First-principles data

At the DFT-LDA level, polar orthorhombic (Pca21) HfO2 with B on 6.25% of the cation sites and compensating vacancies on 1.56% of the O sites (zero pressure, one Hf30B2O63 SQS) (remark: not checked against measurements) shows a B_VRH of 219 GPa and a GH of 103 GPa.
At the HSE06 hybrid DFT level, polar orthorhombic (Pca2_1) HfO2, La on 6.25% of cation sites, Ce on 3.12% of cation sites, compensating O vacancies on 1.56% of O sites (zero pressure, one Hf29La2CeO63 SQS) (remark: not checked against measurements) shows a B_VRH of 199 GPa and a GH of 101 GPa.